Computed values

Mg4Se3Te (space group Pm-3m, cubic), (111)-plane biaxial strain: +2%, cell clamped out of plane
functional: HISS
calculated E_gap: 2.24 eV

GeLa2SnZn2 (space group Amm2, orthorhombic)
functional: DFT-HSE06
calculated E_gap: 0.00 eV

Ag4HgSr (space group P-6m2, hexagonal)
functional: DFT-PBEsol
calculated E_gap: 0.00 eV

Mg2ZrCu (space group P4/mmm)
functional: DFT-HSE06
calculated E_gap: 0.00 eV

TePBr (space group P3m1)
functional: HSE06+D3(BJ)
calculated E_gap: 1.19 eV

RuCoAl2 (space group Cmmm)
functional: DFT-HSE06
calculated E_gap: 0.00 eV

AgAl2S3I (space group Cm), on the lattice of AgGa2S3I
functional: DFT-HSE06
calculated E_gap: 2.84 eV

CaIO6Tl (space group P312, trigonal)
functional: DFT-HSE06
calculated E_gap: 3.23 eV

Ba2BeN2 (space group I4/mmm, tetragonal), +1.5% strain along [100], no Poisson relaxation
functional: DD-RSH-CAM+SOC
calculated E_gap: 2.05 eV

BGaNP (space group P3m1, trigonal)
functional: MN12-SX
calculated E_gap: 1.26 eV

Mg2O6SrTe (space group R-3, rhombohedral)
functional: DD-RSH-CAM
calculated E_gap: 6.94 eV

C4Ta3Zr (space group P-6m2, hexagonal)
functional: DFT-HSE06
calculated E_gap: 0.00 eV

Cd2MgSeTe3Zn (space group Cm, monoclinic)
functional: DFT-HSE06
calculated E_gap: 1.63 eV

LaPd2Ga3 (space group P6/mmm), on the lattice of LaCu2Ga3
functional: LAK
calculated E_gap: 0.00 eV

AsCaGeRu2 (space group I4mm, tetragonal), ε_biax = -0.5% in the (100) plane
functional: PBEsol+DMFT
calculated E_gap: 0.00 eV

AuAlSe2 (space group I-42d)
functional: evGW@r2SCAN
calculated E_gap: 1.25 eV